ZnMgBa4As4 (I222, orthorhombic) by PBE+D3(BJ) (remark: doubtful: it includes the strain energy of another functional's geometry) => formation energy -0.98 eV/atom
Nb7MoN8 (Pmm2), -0.8% biaxial strain in the (010) plane by PBE => volume per atom 10.5 Å³/atom
CoTiF6 (Fm-3m), -3% biaxial strain in the (001) plane by HSE06 (remark: not the ground state) => largest on-site spin moment 2.596 μ_B
beta-Si3N4, under +4.5% shear between [1-100] and [11-20] by HSE06@PBE => calculated minimum direct energy gap 5.949 eV [experiment: unstrained Si3N4 (c (cubic), Fd-3m): band gap = 4.8 eV]
TiTaC2 (P-6m2, hexagonal) by r2SCAN => calculated bandgap energy 0.00 eV
In2TeS (Fmmm) by PBE => frequency of the lowest Γ-point optical mode (negative values denote imaginary frequencies) -38.52 cm⁻¹
IrRu5 (P-6m2, hexagonal), uniaxial strain ∥ [1-100]: +1.6% by LDA => volume per atom 13.4 Å³/atom
Ta2VTi2C5 (R-3m, rhombohedral) by PET-OMAD-S (machine-learned potential) (remark: without LO-TO splitting) => highest-frequency Γ mode without LO–TO splitting 707 cm⁻¹
Bi4Te3Se3, isolated sheet by WC => CBM effective mass 0.09 m₀
ZrHfSn2O6 (P4/mmm, tetragonal) by RPBE => volume per atom 14.6 Å³/atom
RuMnAs (P-62m, hexagonal), -3% (0001) biaxial strain by PBE => D(E) averaged from about 0.2 eV below to about 0.2 eV above E_F 0.547 states/eV per atom, spin polarisation near the Fermi level -1.14 %, largest on-site spin moment 3.473 μ_B, average of the two in-plane principal stresses (tension taken as positive) -8.909 GPa
TiLa2MgO6 (P2_1/c, monoclinic), uniaxial strain ∥ [100]: +1% by PBE => strain energy per atom 0.805 meV per atom, uniaxial stress (tension positive) 2.119 GPa